Calculated properties

With DFT (r2SCAN), we obtain for Ag_Ru at the Σ5 (310)[001] STGB of CsCl-type RuAl (replacing ruthenium 2.5 Å from the grain-boundary plane, one solute atom for every 0.84 nm²) (remark: not checked against measurements) an energy of the segregated solute minus that of the solute on a substitutional site in bulk RuAl of 0.44 eV.